{"formula": "Na₂Mg₃Mo₄O₁₆", "sg": "P1, no. 1", "xc": "DFT (r2SCAN)", "minimum energy spacing between the highest and second-highest valence bands near the band edge [eV]": 0.05, "magnitude of the exchange splitting of the valence band edge [eV]": 0.00}